Simulation summary

compound; case; theory; remark; 0 K bond dissociation energy [eV]
gas-phase dissociation AlBr3(NCMe) → AlBr2(NCMe) + Br; NCMe: acetonitrile; r2SCAN-D4//ωB97X-D3(BJ); not checked against measurements; 4.43
gas-phase dissociation VMe2 → VMe + CH3; -; B2GP-PLYP-D3(BJ)//ωB97X-D3(BJ); not checked against measurements; 2.39
gas-phase dissociation Te(OMe)2 → Te(OMe) + OCH3; -; ωB97M-V//ωB97X-D3(BJ); not checked against measurements; 2.29
gas-phase bond fission of SeO₂Br yielding SeO₂ + Br; -; PBE0-D3(BJ)//ωB97X-D3(BJ); not checked against measurements; 0.45
gas-phase dissociation BMe(OEt) → B(OEt) + CH3; -; ωB97M-V//ωB97X-D3(BJ); not checked against measurements; 2.28
gas-phase dissociation Ru(cod) → Ru + cod; cod: 1,5-cyclooctadiene; r2SCAN-D4//ωB97X-D3(BJ); "not checked against measurements; an atom's spin-orbit lowering may be too small"; 3.29
Nb(SH)₃ → Nb(SH)₂ + SH (gas phase); -; B2GP-PLYP-D3(BJ)//ωB97X-D3(BJ); "not checked against measurements; the neutral has a lower form"; 3.60
the gas-phase dissociation Ta(SiH3)F4 → Ta(SiH3)F3 + F; -; ωB97M-V//ωB97X-D3(BJ); not checked against measurements; 5.95